Task: estimate the DFT-r2SCAN result for alpha-dicobalt silicide.
Answer: density of states within about 0.4 eV of the Fermi level 0.672 states/eV per atom, spin polarisation near the Fermi level -29.86 % and largest spin moment on one atom 1.009 μB